| Crystal | Space group | Theory | Result |
|---|---|---|---|
| C16H32O4 | P-1 | r²SCAN + spin-orbit coupling | valence-band spin-splitting energy 0.00 meV; valence-band spin-splitting constant 0.00 eV Å; conduction-band spin splitting Δc 0.00 meV; conduction-band spin-splitting coefficient α 0.00 eV Å |
| In3PuCl6 | P21/c | r²SCAN+U | mean net atomic charge of In from Bader analysis 0.81 e; mean net atomic charge of Pu from Bader analysis 2.05 e; mean net atomic charge of Cl from Bader analysis -0.75 e |